Simulation summary

Compound & Space group & System & Theory & Remark & ⁷³Ge quadrupolar coupling constant [MHz] & Spin-up minus spin-down electron count in the atom's Voronoi cell [electrons] \\
\hline
alpha-quartz GeO2 & P3121 & Y on Ge's site, charge 0, spin 1/2, about C1 symmetry, nucleus: Ge with 4 O at 1.73 to 1.81 Å, 1.81 Å from the atom with the most spin & r2SCAN on HSE06 geometries & a lower, rearranged state exists & -16.5 & -0.010 \\